compound, symmetry, method, second-order elastic constant C44 [GPa], Poisson's ratio (Voigt–Reuss–Hill average), longitudinal acoustic velocity (polycrystalline average) [km/s], "speed of sound (shear waves, polycrystal) [km/s]", θ_D^el [K]
L12 ScPd3, -, DFT (PBEsol), 96.74, 0.315, 5.171, 2.688, 360.4
HfZrTiN3, No. 107, PET-OMat-S (machine-learned potential), 109.0, 0.266, 7.003, 3.954, 583.8